Compound & Space group & System & Method & Remark & Result \\
\hline
Mg6InGa5 & C2/m & - & HSEsol & - & density of states N(E) averaged over approximately E$_{F}$ ± 0.4 eV 0.295 states/eV per atom \\
Ba$_{2}$CdZnO$_{2}$S$_{2}$ (11-20) surface & P3m1 & slab thickness = 4.1 Å & DFT (r2SCAN) & - & electron affinity χ 1.58 eV \\
PH$_{4}$Br (phosphonium bromide) & P4/nmm & 2D slab, 3-layer & rVV10 & - & electron affinity χ 3.78 eV \\
CuIrS$_{2}$ & P2/m & - & MVS & - & computed E$_{g}$ (direct) 0.918 eV \\
LaYBi & P4/nmm & - & DFT (PBEsol) & - & density of states N(E) averaged over approximately E$_{F}$ ± 0.4 eV 1.107 states/eV per atom \\
RhCoPt$_{2}$ (11-20) surface & R-3m & slab thickness = 9.4 Å & hybrid DFT (HSE06) & doubtful: the cells may be in different spin or electronic states, so their differences needn't come from the stated change & density of states N(E) averaged over approximately E$_{F}$ ± 0.2 eV 0.386 states/eV per atom; spin polarization ratio near the Fermi energy -47.26 % \\
FeRh4Si2 & R-3m & (10-11) surface, 3.5 Å film & hybrid DFT (HSE06) & - & magnetization M 0.74 μB/atom \\
IrIn$_{3}$ & Cmcm & - & PET-OMAD-S (machine-learned potential) & without LO-TO splitting & maximum zone-center phonon frequency (no LO-TO splitting) 174 1/cm \\
K5AuI4 & I4/mmm & - & hybrid DFT (HSE06) & - & m$_{e}$* 0.62 m_0 \\
Pd2AuZn6 & P-62m & (10-10) surface, 6.4 Å film & DFT (r2SCAN) & - & mean nearest-neighbour (NN) spacing 2.601 Å; film thickness measured between the outermost atomic centers 4.794 Å; shortest interatomic distance 2.520 Å \\
Rh$_{4}$Pd$_{3}$PtO$_{8}$ & R-3m & - & DFT (r2SCAN) & - & density of states N(E) averaged over approximately E$_{F}$ ± 0.4 eV 0.184 states/eV per atom; enthalpy of mixing ΔH$_{mix}$ from the R-3m end members RhPdO$_{2}$ and RhPtO$_{2}$ -0.031 meV atom⁻¹ \\
SrAuP & I4$_{1}$md & - & r2SCAN+D3(BJ) & - & volume per atom 22.7 Å^3/atom \\
Eu$_{4}$NiPtCu$_{2}$Al$_{8}$ & Cm & - & hybrid DFT (HSE06) & doubtful: it includes the strain energy of another functional's geometry & formation energy per atom -0.49 eV/atom \\
HfNbNiSi$_{2}$ & C2/m & neutral missing hafnium atom, 30-site supercell & hybrid DFT (HSE06) & - & density of states N(E) averaged over approximately E$_{F}$ ± 0.4 eV 0.355 states/eV per atom \\
CaAu$_{2}$GaAl & P4/nmm & neutral missing gold atom (4-fold site), 30-site supercell & DFT (PBEsol) & - & density of states N(E) averaged over approximately E$_{F}$ ± 0.4 eV 0.441 states/eV per atom \\
MoCo$_{2}$Pt & I-4m2 & - & EAM (force field) & - & stiffness matrix element C11 164.2 GPa; stiffness matrix element C12 192.1 GPa; stiffness matrix element C13 176.0 GPa; stiffness matrix element C33 257.8 GPa; stiffness matrix element C44 91.88 GPa \\
BaZnIn & C2/m & neutral In interstitial, 24-atom cell & DFT (r2SCAN) & - & density of states N(E) averaged over approximately E$_{F}$ ± 0.4 eV 0.504 states/eV per atom \\
Mg$_{3}$HgS$_{4}$ & Cmmm & - & DFT (PBEsol) & - & computed HOMO-LUMO energy gap ΔE$_{HL}$ 0.164 eV \\
MnGa$_{12}$ & Im-3 & - & DFT (PBEsol) & - & bulk modulus K 76 GPa \\
VTlF$_{2}$ (11-20) surface & R-3m & slab thickness = 4.9 Å & hybrid DFT (HSE06) & - & density of states N(E) averaged over approximately E$_{F}$ ± 0.2 eV 0.243 states/eV per atom; spin polarization ratio near the Fermi energy 51.30 %; maximum local spin moment 2.430 μ_B \\
HfTi$_{2}$SiC$_{4}$ & P3m1 & - & DFT (PBEsol) & - & formation energy per atom -0.16 eV/atom \\
FeCo$_{3}$Pd$_{2}$ & P-3m1 & - & r2SCAN+rVV10 & - & density of states N(E) averaged over approximately E$_{F}$ ± 0.2 eV 0.773 states/eV per atom; spin polarization ratio near the Fermi energy -64.87 %; maximum local spin moment 2.996 μ_B \\
GdV$_{4}$Mn$_{3}$O$_{12}$ & Im-3 & neutral missing vanadium atom, relative to the pure elements, supercell of 40 atoms & DFT (PBEsol) & - & formation energy 2.64 eV \\
Sr$_{3}$Mn$_{2}$O$_{7}$ & I4/mmm & neutral missing manganese atom, relative to the pure elements, supercell of 48 atoms & r2SCAN+rVV10 & not the ground state; doubtful: it includes the strain energy of another functional's geometry & formation energy 10.00 eV \\